According to PBEsol ΔSCF on r2SCAN+rVV10 geometries, a C atom (bonded to 3 H and C; one of 3 alike) of intact adsorbed Sc(MeCp)3 on α-cristobalite SiO2(101) with 4.9 single silanols per nm² (coverage 0.61 per nm²) (remark: its lab check passed, but had no case like this; partly dissociated, with a bond stretched by over 18%) has a BE(C 1s) relative to E_vac of the surface prior to adsorption (single-line experimental calibration) of 290.06 eV.
At the LAK on r2SCAN geometries level, a Zn atom (bonded to 4 O; 3.01 Å from the defect) at two interstitial H from a split H2 (charge 0; as one H on metal and a hydroxyl; the metals nearest to either H are Zn at 1.7 Å, Zn at 1.8 Å, Zn at 2.2 Å, In at 2.6 Å and In at 2.8 Å) in amorphous In-Ga-Zn oxide (In:Ga:Zn = 2:1:3) (remark: such values missed their lab check; a learned potential made the glass; the sign means little, as η is near 1) shows a ⁶⁷Zn NMR quadrupolar coupling parameter C_Q of -18.1 MHz.
According to PBEsol, interstitial B at the Σ9 (221)[1-10] symmetric tilt grain boundary in fluorite CoSi2 (one solute atom per 1.27 nm²) (remark: not checked against measurements; it's nearly two separate defects in one place; on the faces it's nearly two separate defects) has a Rice-Wang embrittlement energy per solute atom, signed negative for embrittlers and positive for cohesion enhancers, solute not redistributed after cleavage of -0.31 eV.
At the r²SCAN level, the (Sb_Si–N_i) defect complex in diamond cubic Si (energetically preferred configuration in each charge state) shows a P_min (q = 0), lowest principal value of the elastic dipole tensor Pij (P > 0 for expansion) of 7.5 eV, an intermediate eigenvalue of the elastic dipole tensor in charge state 0 (positive for lattice expansion) of 8.3 eV and a P1 in the 0 charge state (elastic dipole principal values ordered P1 ≥ P2 ≥ P3, positive for dilatation of the crystal) of 18.8 eV.